First-principles data

LiAgBi2O6 (space group R3) was studied in SevenNet-l3i5 (machine-learned potential), where its VRH shear modulus G equals 10.80 GPa, its aggregate Young's modulus Y (VRH) equals 30.70 GPa, its max. Γ phonon freq. (computed cell) equals 487.1 cm^-1 and its Poisson's ratio (Hill) equals 0.421.